DFT results

## rhombohedral Fe3NbV2(PO4)6 (R3)
r²SCAN+U results
elastic constant C15: -2.1 GPa

## cubic Mn4Al13Si4 (F-43m)
r2SCAN results
elastic constant C11: 222 GPa
elastic constant C12: 47.8 GPa
elastic constant C44: 67.0 GPa

## Y4PtIn3 (P4/mmm)
r2SCAN results
elastic constant C11: 96.5 GPa
elastic constant C12: 53.8 GPa
elastic constant C13: 62.8 GPa
elastic constant C33: 81.0 GPa
elastic constant C44: 43.7 GPa
elastic constant C66: 40.4 GPa

## triclinic La4Bi2O9 (P1)
r2SCAN results
elastic constant C45: 2.2 GPa
elastic constant C46: -2.9 GPa
elastic constant C56: 4.1 GPa